Q: What does hybrid DFT (HSE06) give for an As-on-La substitution in melt-quenched amorphous La40O60 (mean over sites) (remark: this method failed its lab check; a learned potential made the glass)?
A: The effective correlation energy U for charge state +1 is -2.27 eV and the effective correlation energy U for charge state 0 is 2.78 eV.